First-principles data

formula; symmetry; theory; remark; energy of mixing ΔE_mix (reference states: Sr2Au3Ga and Sr2Au3Si, both in space group Pmm2) [meV atom⁻¹]
Sr4Au6GaSi; Fmm2, #42; AM05; doubtful: it includes the strain energy of another functional's geometry; -2.580